Crystal, Space group, System, Method, Remark, Result
AuNiY (001) surface, P21/c, 6.8 Å film, HSE06, doubtful: it includes the strain energy of another functional's geometry, surface energy 1.40 J/m²
AlIn2F6 (010) surface, C2/m, 10.8 Å film, r2SCAN+D4, doubtful, work function 5.59 eV
TaNa3S4, I-42m, -, PBEsol, -, elastic constant C13 20.60 GPa; elastic constant C33 28.99 GPa; elastic constant C44 6.45 GPa; Poisson's ratio (Hill average) 0.389; longitudinal speed of sound in a polycrystal 3.351 km/s; transverse speed of sound in a polycrystal 1.429 km/s
OsRuSrO6, P312, "nitrogen substituting for oxygen (N_O), 5.56% N", r2SCAN, doubtful, computed gap between filled and empty levels 0.000 eV
InCuY (10-10) surface, P-62m, 12.9 Å film, HSE06, -, work function 3.32 eV
Sc4InAlN6, P3m1, "Hg substituting for In, 1 in 4", PBEsol, doubtful, net spin moment of the cell 0.306 μB; largest spin moment on one atom 0.034 μB
Al5Co4Ru, -, "slab model of the (101) surface, about 11 Å thick ({510} on the underlying cubic axes), with Cu for the outermost Al", PBEsol, -, mean distance to the nearest neighbour 2.428 Å; height between the outermost atoms 10.43 Å; distance from a replaced site to the nearest atom of the rest of the film 2.435 Å
W3TaS3Se5, Pm, "neutral vacancy on the sulfur sublattice (V_S) (site 1 of 3), 24-atom cell", r2SCAN-L, -, density of states within about 0.4 eV of the Fermi level 0.196 states/eV per atom
Au2Ni4Si7, C2/m, -, PBEsol, -, computed band gap 0.00 eV
La3N2S, P-3m1, "neutral vacancy on the nitrogen sublattice (V_N), 24-atom cell", HSE06, -, density of states within about 0.4 eV of the Fermi level 0.304 states/eV per atom
MnCl4, P2/c, "neutral vacancy on the chlorine sublattice (V_Cl) (1-fold site), 30-atom cell", rVV10, -, computed widest gap near the Fermi level 0.678 eV; computed gap between filled and empty levels 0.678 eV
VTeI, P21/m, -, PBEsol+SOC, doubtful, mean electron effective mass 1.74 electron masses